Computed values

## clean Ru(0001), MoO2Cl2 adsorbed on a full inhibitor layer of butanethiol (bound by BuSH → C4H9S* + ½ H2; 5.7 per nm²), less one molecule per cell,, 1.57 nm² cell
rev-vdW-DF2//r2SCAN+rVV10 results
remark: not checked against measurements; it binds more strongly between the inhibitors; the adsorbed precursor is ionized, so this holds only at about one per cell
molecular adsorption energy (negative if bound): -0.82 eV

## a-Al2O3 slab with 7.2 surface OH per nm², tetrakis(dimethylamido)hafnium adsorbed on a full inhibitor layer of bis(dimethylamino)dimethylsilane (bound by SiMe2(NMe2)2 + H* → SiC4H12N* + C2H7N; 1.8 per nm²), 1.11 nm² cell
optB88-vdW//r2SCAN+rVV10 results
remark: not checked against measurements; one patch of a glass that a learned potential made; the slab has a lower form
molecular adsorption energy (negative if bound): -0.86 eV

## methylated amorphous SiO2 with 2.8 Si-CH3/nm² and 1.4 OH/nm² (model of SiOCH), tricarbonyl(2,3-dimethylbutadiene)ruthenium adsorbed on a full inhibitor layer of bis(dimethylamino)dimethylsilane (bound by SiMe2(NMe2)2 + H* → SiC4H12N* + C2H7N; 0.7 per nm²), 1.45 nm² cell
optB88-vdW//r2SCAN+rVV10 results
remark: not checked against measurements; one patch of a glass that a learned potential made; the slab may have a lower form
molecular adsorption energy (negative if bound): -0.83 eV

## a-Si3N4 with 4.3 NH2/nm² and 4.3 NH/nm², bis(ethylbenzene)molybdenum adsorbed, 1.16 nm² cell
r2SCAN+rVV10 results
remark: not checked against measurements; a structure isn't fully relaxed; crowded by its periodic images; one patch of a glass that a learned potential made; the slab has a lower form
molecular adsorption energy (negative if bound): -1.02 eV